Computed values

CHGNet 0.3.0 (machine-learned potential) predicts that CaTi₂GeO₆ (Fm-3m, no. 225) (at 6 gigapascals) has an average volume per atom of 11.3 Å3/atom.
CHGNet 0.3.0+D3(BJ) (machine-learned potential) gives perovskite KNiF3 (Pm-3m) (+1.6% biaxial strain in the (001) plane, other dimensions held) a strain energy of 2.598 meV atom⁻¹ and a mean in-plane stress σ_∥ (positive = tensile) of 1.838 GPa.
GGA-PBE predicts that marcasite FeTe2 (Pnnm) (+2% uniaxial strain along [010]) has a longest Te bond length in the first coordination shell of 2.593 Å and a mean transverse normal strain of -0.276 %.
r²SCAN gives Cd4Si3GeN8 (P1) (on the lattice of Zn4Si3GeN8) a mean nearest-neighbor separation of 1.794 Å and an avg. NN distance at the Cd site (4 neighbors) of 2.148 Å.